Calculated properties

compound, system, theory, remark, result
amorphous InGaZnO4 (quenching rate = 3 K/ps) containing one interstitial O2 molecule, "at a void-edge site hosting molecular O2 (S = 1) at q = 0, neither O coordinated to a metal", DFT-HSE06, "a learned potential made the glass; not checked against measurements, and a related check on crystals missed; one site in one model", transition level below conduction band (0/-2) 0.29 eV; transition level below conduction band (0/-1) 0.44 eV; transition level below conduction band (-1/-2) 0.13 eV
amorphous SiO2 with 4.1 OH per nm², "(ethylcyclopentadienyl)(pyrrolyl)ruthenium adsorbed on a full inhibitor layer of acetic acid (bound by AcOH + OH* → C2H3O2* + H2O; 3.4 per nm²), less one molecule per cell,, 1.45 nm² cell", HSE06-D3(BJ)//r²SCAN+rVV10, not checked against measurements; one patch of a glass that a learned potential made; the slab has a lower form, molecular adsorption energy (negative if bound) -1.14 eV